Crystal; Space group; System; Theory; Result
VTi2ZrN4; P2/m; (010) biaxial strain, ε = -2%; PBEsol; "longest distance from Ti to its first shell of neighbours 2.138 Å; strain normal to the (010) plane 1.397 %"
ZrTiNbN3; Imm2; -2.25% uniaxial strain parallel to [100]; PBE; "longest distance from Ti to its first shell of neighbours 2.221 Å; mean transverse strain 0.590 %"
TiReS2Se2; Pm; (001) biaxial strain, ε = -2%; PBE+D3(BJ); "longest distance from Ti to its first shell of neighbours 2.555 Å; strain normal to the (001) plane 1.346 %"
WTiRu2O8; P2/m; -0.75% uniaxial strain parallel to [001]; r²SCAN; "longest distance from Ti to its first shell of neighbours 1.995 Å; mean transverse strain 0.303 %"
TiO2(B); C2/m; -1.5% biaxial strain in the (001) plane; PBEsol; "longest distance from Ti to its first shell of neighbours 2.139 Å; strain normal to the (001) plane 1.278 %"
ordered Hf0.75Ti0.25O2; Immm; (001) biaxial strain, ε = +0.75%; PBEsol; "longest distance from Ti to its first shell of neighbours 2.031 Å; strain normal to the (001) plane -0.262 %"
ordered Hf0.5Ti0.5O2; P21; -0.5% uniaxial strain parallel to [100]; PBE; "longest distance from Ti to its first shell of neighbours 2.246 Å; mean transverse strain 0.120 %"
C54 TiSi2; Fddd; -; PBE; longest distance from Ti to its first shell of neighbours 2.787 Å
ordered Hf0.5Ti0.5Si; P21/m; (001) biaxial strain, ε = +0.8%; PBEsol; "longest distance from Ti to its first shell of neighbours 2.825 Å; strain normal to the (001) plane -0.672 %"
perovskite CaTiO3; Pnma; -; r²SCAN; longest distance from Ti to its first shell of neighbours 1.966 Å
Pb2SnTiO6; Pmm2; (001) biaxial strain, ε = -0.8%; PBE; "longest distance from Ti to its first shell of neighbours 1.739 Å; strain normal to the (001) plane 1.494 %"
ordered TiSi0.5Ge0.5; Pmmm; 10 GPa; PBEsol; "longest distance from Ti to its first shell of neighbours 2.798 Å; change in volume -6.544 %"
WTiO4; Cmmm; -0.5% uniaxial strain parallel to [001]; PBEsol; "longest distance from Ti to its first shell of neighbours 1.995 Å; mean transverse strain 0.158 %"
TiOCl; Pmmn; -; r2SCAN+D3(BJ); longest distance from Ti to its first shell of neighbours 2.051 Å
Hf2ZrTi2N5; Imm2; +1.6% biaxial strain in the (100) plane; r²SCAN; "longest distance from Ti to its first shell of neighbours 2.256 Å; strain normal to the (100) plane -0.968 %"
ordered Zr0.5Ti0.5Si0.5Ge0.5; Pmmm; +1% uniaxial strain parallel to [001]; r²SCAN; longest distance from Ti to its first shell of neighbours 3.059 Å